With r2SCAN ΔSCF on r2SCAN+rVV10 geometries, we obtain for a surface Hf atom (bonded to 5 O and N, and to C of the adsorbate; 1.3 Å below the adsorbate-free surface's top heavy atom) beside intact adsorbed CO on aminated m-HfO2(001) with 3.8 bridging NH2/nm² and 3.8 bridging OH/nm² (coverage 0.95 per nm²) (remark: its lab check passed, but had no case like this; the surface is metastable, as it has a lower form; less sure for a transition metal in a compound) a Hf 4f7/2 BE shift from the substrate signal of -0.17 eV, a Hf 4f7/2 BE shift from the substrate line (initial-state part only) of -0.33 eV and a screening component of the substrate-referenced hafnium 4f7/2 binding-energy shift of 0.16 eV.